Compound & Symmetry & System & experimental value & Theory & Remark & Result \\
\hline
Pt$_3$Pd$_2$Zn$_4$ & P$\bar{3}$m1, No. 164 & (0001) surface plane, 8.0 Å slab & - & PBEsol & - & work function Φ 5.08 eV \\
KBaSb & P6$_3$/mmc, No. 194 & - & - & AM05 & - & atomic volume 38.2 Å³ per atom \\
SrRh2O6 & P-31m & neutral Sr interstitial, 27-atom cell, from the pure elements & - & WC & doubtful: it includes the strain energy of another functional's geometry & E$_f$ -4.47 eV \\
Sr$_2$Ag$_6$In & P$\bar{3}$m1, No. 164 & - & - & r²SCAN & doubtful & electronic density of states near the Fermi level (within about 0.2 eV) 0.459 states/eV per atom \\
La$_4$Ga$_3$Sn & Pmm2, No. 25 & germanium incorporated on the gallium sublattice (site 1 of 3), 1 of 12 replaced & - & PBEsol & - & energy of substitution -0.71 eV \\
Y$_4$N$_3$ & R$\bar{3}$m, No. 166 & (11$\bar{2}$0) surface plane, 5.2 Å slab & - & r²SCAN & - & E$_{surf}$ 1.90 J m⁻² \\
Si$_6$C$_5$Ge & Pm, No. 6 & neutral carbon vacancy defect (site 4 of 5), 24-atom supercell, referenced to the pure elements & - & HSE06 & doubtful: it includes the strain energy of another functional's geometry & E$_f$ 3.29 eV \\
Cu3AgSi2S2Se4 & P1 & - & - & HSE06 & - & average distance from Ag to its 4 nearest neighbors 2.621 angstrom \\
Ru$_2$GeSi & P2$_1$, No. 4 & (100) surface plane, 9.5 Å slab & - & optB88-vdW & doubtful: it includes the strain energy of another functional's geometry & E$_{surf}$ 1.94 J m⁻² \\
Fe2CoGe & F-43m & - & - & HSE06 & doubtful: the run may have ended in a false, metastable or unconverged electronic or spin state & heat of formation -0.08 eV atom⁻¹ \\
W3MoRu12 & Pmm2 & neutral W vacancy (site 3 of 3), 32-atom cell & - & r²SCAN+SOC & - & electronic density of states near the Fermi level (within about 0.4 eV) 0.960 states/eV per atom \\
MgGa2Te4 & I-42m & (101) surface, 10.7 Å film & - & HSE06 & - & E$_{surf}$ 0.30 J m⁻² \\
Mo$_3$Se$_2$S$_2$Te$_2$ & Cm, No. 8 & - & - & LDA & - & atomic volume 20.4 Å³ per atom \\
CaVO$_3$ & - & (100) slab, ~8 Å thick & - & HSE12s & - & maximum site-projected spin moment 0.898 Bohr magnetons \\
Pd$_3$AuCu$_2$Sn$_8$ & Pm, No. 6 & - & - & HSE06 & - & atomic volume 21.3 Å³ per atom \\
MgI$_2$ & P3m1, No. 156 & - & MgI2 (P-3m1): formation enthalpy -364 kJ/mol (298 K) & rVV10 & - & heat of formation -1.40 eV atom⁻¹ \\
Co$_2$Pt$_6$Ni & Fmmm, No. 69 & (010) surface plane, 16.8 Å slab & - & BEEF-vdW & doubtful: it includes the strain energy of another functional's geometry & E$_{surf}$ 1.56 J m⁻² \\
Sc$_5$Co$_2$In$_4$ & Pbam, No. 55 & (100) surface plane, 11.2 Å slab & - & r²SCAN+rVV10 & - & electronic density of states near the Fermi level (within about 0.2 eV) 0.630 states/eV per atom \\
Mg$_3$HfPd$_4$ & P4/mmm, No. 123 & (110) surface plane, 11.5 Å slab & - & WC & doubtful: it includes the strain energy of another functional's geometry & E$_{surf}$ 1.43 J m⁻² \\
Hf$_2$VSe$_3$Te$_3$ & Cm, No. 8 & atomically thin sheet, layer count 2 & - & vdW-DF-cx & - & net magnetic moment μ 0.16 μB/atom \\
NiAuSn$_4$ & P4/mmm, No. 123 & (101) surface plane, 14.9 Å slab & - & PBEsol & doubtful & electronic density of states near the Fermi level (within about 0.2 eV) 0.500 states/eV per atom \\
Cu$_2$AgSn$_3$Sb$_3$ & R3, No. 146 & - & - & r²SCAN-L & doubtful: it includes the strain energy of another functional's geometry & mixing energy relative to CuSnSb and AgSnSb in the P3m1 structure 15.57 meV per atom \\
MgHfPtZn & F$\bar{4}$3m, No. 216 & - & - & r²SCAN+SOC & - & electronic density of states near the Fermi level (within about 0.4 eV) 0.379 states/eV per atom \\
Pd2Te & I4/mmm & (001) surface, 12.3 Å film & - & HSE06 & - & work function Φ 4.45 eV \\
HfVGa & Imma & W substituting for V, 1 in 12 & - & HSE06 & - & energy of substitution 0.20 eV \\
Zr4NiGa & P4/mcc & (101) surface, 6.1 Å film & - & r²SCAN+rVV10 & - & E$_{surf}$ 1.99 J m⁻² \\
Nb$_2$Rh$_3$Ni$_3$ & Pmmm, No. 47 & neutral rhodium-on-nickel antisite defect (next to 4 Nb, 2 Ni and 6 Rh), 32-atom host supercell & - & r²SCAN+rVV10 & - & electronic density of states near the Fermi level (within about 0.4 eV) 0.610 states/eV per atom \\
MgRhPdGa & F$\bar{4}$3m, No. 216 & neutral palladium vacancy defect, 32-atom host supercell & - & r²SCAN & - & average outward relaxation of the first-neighbor shell around the defect -0.114 angstrom; largest atomic shift in the host crystal 0.188 angstrom \\
CaSiO$_3$-walstromite & - & - & formation enthalpy -3.39 eV/atom (β-wollastonite) & r²SCAN+rVV10 & - & heat of formation -3.31 eV atom⁻¹ \\
Y$_3$Sb$_2$S & P$\bar{3}$m1, No. 164 & lead incorporated on the antimony sublattice, 1 of 8 replaced & - & AM05 & - & electronic density of states near the Fermi level (within about 0.4 eV) 0.311 states/eV per atom \\
MgCd2ZnS4 & R3m & neutral Zn-on-Mg antisite, 32-atom cell, from the pure elements & - & optB88-vdW & doubtful: it includes the strain energy of another functional's geometry & E$_f$ 1.49 eV \\
Ti2Co2Pd & P4/mbm & - & - & r²SCAN & - & electronic density of states near the Fermi level (within about 0.2 eV) 0.880 states/eV per atom \\